DFT results

1. CaAl2ZrO6 (space group R3): PBEsol static k value 15